DFT results

When a Pd(Zn) center in zinc telluride (P6₄22) (1 in 12) is calculated with r²SCAN (remark: doubtful), the substitution energy E_sub is 1.0 eV.
We ran PET-MAD-S 1.6 (machine-learned potential) on a Si(N) center in K₂N₂F (P-1) (1 in 14) and found that its substitution energy E_sub is 1.2 eV.
We ran r²SCAN+SOC on a Pb(In) center in BaCa₂Mg₂In₂ (R-3m) (1 in 8) and found that its substitution energy E_sub is -0.6 eV.
When a S(O) center (next to 2 Al) in tristrontium aluminate (I4/mmm) (1 in 24) is calculated with MACE-MPA-0+D3(BJ) (machine-learned potential), the substitution energy E_sub is 4.5 eV.
We ran HSE on an Ag(Bi) center in tetragonal scheelite BVO (1 in 4) (remark: doubtful: it includes the strain energy of another functional's geometry) and found that its substitution energy E_sub is 5.3 eV.
When a S(O) center (site 3 of 3) in Sr₂InSbO₆ (P2₁/c) (1 in 24) is calculated with r²SCAN, the substitution energy E_sub is 3.7 eV.
When P substituting for C in Sr2IrAuC (P4/mmm) (1 in 6) is calculated with HSE, the substitution energy E_sub is -1.3 eV.
When a Pb(Bi) center in YBiO₃ (C2/c) (1 in 8) is calculated with optPBE-vdW (remark: doubtful: it includes the strain energy of another functional's geometry), the substitution energy E_sub is 1.4 eV.